Calculated properties

| formula | system | theory | remark | quadrupole coupling C_Q of ¹⁷O [MHz] |
|---|---|---|---|---|
| a-InGaZnO (In:Ga:Zn = 2:1:2) | O atom (bonded to 3 In and 1 Zn; 3.79 Å from the defect) at an O vacancy holding one H (charge +1; as H on metal; the missing O was bonded to 1 In and 3 Zn; nearest metals Zn at 1.9 Å, Zn at 2.3 Å, Zn at 2.5 Å, In at 2.8 Å and Zn at 3.8 Å) | HSE06 on r2SCAN geometries | such values missed their lab check; a learned potential made the glass | -2.52 |